DFT results

We ran r²SCAN on the Pb_Al defect in Al2InN4Sc [C2/m, #12] (on 1 of 8 sublattice sites) and found that its unit cell dimension a is 10.35 Å, its unit-cell edge length b is 3.116 Å, its cell parameter along the c axis is 5.362 Å, its average distance from the dopant site to its 6 nearest neighbors is 2.327 Å and its atomic volume change ΔΩ/Ω0 is 5.299 %.
We ran r²SCAN on Ag2AuRh [Cmmm, #65] and found that its density of electronic states g(E) within roughly 0.4 eV on either side of the Fermi level is 0.636 states/eV per atom, its spin polarisation near the Fermi level is -45.57 %, its Hill-averaged shear modulus GH is 35.84 GPa, its VRH Young's modulus is 99.15 GPa, its maximum local spin moment is 0.897 μ_B and its VRH Poisson's ratio is 0.383.
We ran HSE06 on the (101) surface of Zr5Ga3 [I4/mcm] (7.2 Å film) and found that its calculated E_gap is 0.00 eV. Measurements on bulk Zr5Ga3 (D8_8 (Mn5Si3 type), P63/mcm) find a band gap of 0 eV (a metal, no gap).
We ran r2SCAN+rVV10+SOC on the (10-10) face of Ba2MgSn6 [P-3m1, #164] (12.0 Å thin film) (remark: doubtful: it includes the strain energy of another functional's geometry) and found that its surface energy is 0.55 J m⁻².
We ran WC on the Ta_Zr defect (site 2 of 3) in S3Zr2 [P-31c, #163] (on 1 of 16 sublattice sites) and found that its density of electronic states g(E) within roughly 0.4 eV on either side of the Fermi level is 0.470 states/eV per atom.
When the (100) face of TaTi [Cmmm, #65] (9.3 Å thin film) is calculated with PBEsol, the density of electronic states g(E) within roughly 0.2 eV on either side of the Fermi level is 1.748 states/eV per atom.
We ran PBEsol on the (001) face of NbPt8 [I4/mmm, #139] (5.9 Å thin film) and found that its surface energy is 2.49 J m⁻².
We ran r2SCAN+rVV10 on the (001) face of Ga2Ni4SrY2 [C2/m, #12] (7.8 Å thin film) and found that its surface energy is 1.67 J m⁻².
We ran AM05 on copper(II) aluminate spinel and found that its density of electronic states g(E) within roughly 0.4 eV on either side of the Fermi level is 0.498 states/eV per atom, its spin polarisation near the Fermi level is -65.09 % and its maximum local spin moment is 0.630 μ_B.
When the neutral V_Ga defect (site 3 of 8) in Ga8S2Se5Te [P1, #1] (32 atoms/cell) is calculated with HSE06+D3(BJ) (remark: doubtful), the calculated max. energy gap near EF is 1.221 eV, the total spin moment ms of the cell is 0.500 μ_B and the maximum local spin moment is 0.185 μ_B.
When AlAu2Cu4GaMg8 [P2/m, #10] is calculated with LDA (remark: doubtful: it includes the strain energy of another functional's geometry), the mixing energy relative to Mg4AuCu2Ga and Mg4AuCu2Al in the R-3m structure is -0.416 meV atom⁻¹.
When a sheet of Sb2Se3 is calculated with HLE17, the VBM depth below vacuum is 6.32 eV.